First-principles data

At the HSE06 on r²SCAN geometries level, an In atom (bonded to 4 O; 3.42 Å from the defect) at interstitial H (charge -1; as H on metal; nearest metals In at 1.8 Å, Zn at 2.0 Å, Zn at 2.4 Å, Zn at 2.5 Å and In at 3.2 Å) in low-density amorphous InGaZnO4 (5.24 g/cm³) (remark: such values missed their lab check, which had only other elements; a learned potential made the glass; usually not the lowest form at this charge) shows a quadrupole coupling C_Q of ¹¹⁵In of 300 MHz. At the transition-state theory on RPBE//r²SCAN+rVV10 level, the reaction GaCH3(g) + H* → GaH(CH3)* (insertion in a surface bond) at a surface Ge atom next to Si on (001)-oriented silicon with a chemisorbed hydrogen adlayer (2×1 reconstruction) (periodic cell with a 2.36 nm² cross section) (remark: not checked against measurements) shows a log10 of the rate of crossing the barrier in s⁻¹ (from the gas at 1 Torr, per free site, 400 °C) of -2.9, a log10 of the rate of crossing the barrier in s⁻¹ (from the gas at 1 Torr, per free site, 600 °C) of -1.5, a log10 of the rate of crossing the barrier in s⁻¹ (from the gas at 1 Torr, per free site, 800 °C) of -0.5 and a log10 of the rate of crossing the barrier in s⁻¹ (from the gas at 1 Torr, per free site, 1000 °C) of 0.1. At the rev-vdW-DF2 level, SiF3CH3 adsorbed on Ni/Si-terminated NiSi(111) (remark: this method missed its lab check) shows an adsorption energy (negative if bound) of -0.31 eV and a formation energy (against CH4(g), SiH4(g), HF(g) and H2(g)) of -4.17 eV. At the r²SCAN+rVV10 on rev-vdW-DF2 geometries level, an ordered monolayer of the thiol C4H10S (R-SH → RS* + ½ H2, R = butyl) on uncoated TiN(100) substrate (packing density 3.2 molecules/nm², 2 per supercell) (remark: not checked against measurements) shows a reaction energy per molecule (from the uncoated surface and the gas, negative if favourable) of -1.62 eV and a work function of the uncoated surface of 2.79 eV.